Simulation summary

ordered SnS1.25Se0.75 (Pm) was studied in OFR2 (remark: doubtful), where its effective mass of electrons equals 0.40 mₑ.
ordered AlP0.25As0.75 (Pmm2) (-1.5% [001] uniaxial strain) was studied in r²SCAN, where its cell volume per atom equals 22.1 A^3/atom.